Simulation summary

an optimally tuned hybrid with spin-orbit coupling gives BiAlO3 (Cm) a theoretical band gap of 3.10 eV.
DFT-r2SCAN predicts that Sr2PbTiO6 (P21/c) has a heat of formation of -2.66 eV atom⁻¹.
DFT-r2SCAN predicts that FeInSn2 (P-3m1) (no spin) has a heat of formation of 0.27 eV atom⁻¹.
DFT-r2SCAN gives CdTh5S4 (R-3m) a magnetization M of 0.00 μ_B/atom.
DFT-r2SCAN gives the (001) surface of ScPO4 (I41/a) a γ_surf of 0.70 J m-2.
GW (G0W0@HSE06) gives LiZn2O2F (Cmc21) a theoretical band gap of 5.07 eV.
DFT-r2SCAN predicts that Ti3Nb2Sb (P-3) has a heat of formation of -0.28 eV atom⁻¹.
DFT-PBEsol gives NbO2 (I4/mmm) a magnetization M of 0.00 μ_B/atom.
r2SCAN+U predicts that CoFeScO4 (R3m) has a maximum magnetic moment on an individual atom of 3.79 μB, a μ_0M_s of 0.00 T and an energy change from FM to the most stable non-FM ordering of -138 meV per magnetic atom.
DFT-r2SCAN gives YTi3N5 (Pbcm) a magnetization M of 0.00 μ_B/atom.
rev-vdW-DF2 gives Sn2Te2S (R-3m) a ρ_calc of 6.09 g cm⁻³ and a Fermi-level density of states of 0.404 per eV per atom.
DFT-r2SCAN predicts that Pt5Ge (110) (C2/m) has a γ_surf of 1.52 J m-2.
the RPA on formation and cohesion (on r2SCAN's orbitals) predicts that YMgCu4 (F-43m) has a random-phase-approximation (RPA) formation energy of -0.23 eV atom⁻¹ and a RPA cohesive energy of 3.34 eV atom⁻¹.
DFT-r2SCAN gives LiTi2VN4 (R-3m) a maximum magnetic moment on an individual atom of 1.18 μB, a μ_0M_s of 0.00 T, a magnitude of the spin polarisation P at the Fermi energy of 0.00 % and an energy change from FM to the most stable non-FM ordering of -126 meV per magnetic atom.
DFT-r2SCAN predicts that Na2LiMnH6 (Fm-3m) has a magnetization M of 0.00 μ_B/atom.
r2SCAN+U gives Mn2FeOsO6 (R3) a theoretical minimum direct band gap of 1.39 eV.